| Compound | Symmetry | Theory | Bulk elastic modulus [GPa] |
|---|---|---|---|
| hexagonal potassium antimonide | - | DFT (LDA) | 14 |
| MgZnSn2O6 | R3 | DFT (r2SCAN) | 164 |